Simulation summary

formula	symmetry	system	theory	displacement of surface tungsten atoms away from the middle of the slab [Å]
TaW7	Im-3m, #229	(100) facet, top layer half a plane of W, then TaW3	r²SCAN	-0.26